DFT results

crystal & case & method & remark & binding energy (positive if bound) relative to a free NH2 radical (charge 0 before and after) [eV] & binding energy (positive if bound) relative to a free NH2 radical (Fermi level at the VBM of Si) [eV] & binding energy (positive if bound) relative to a free NH2 radical (Fermi level at mid-gap of Si) [eV] & binding energy (positive if bound) relative to a free NH2 radical (Fermi level at the CBM of Si) [eV] \\
\hline
Si$_4$O$_5$N$_2$/Si(001) interface & Si dangling bond (backed by three Si, a model of the Pb1 centre) with added NH2 near the interface, 1.1 Å from interface 2 on the Si side & HISS & one site in one model; the site was built around H, so may be tight; a lower structure may be missing; not checked against measurements & 2.99 & 2.77 & 2.99 & 2.99 \\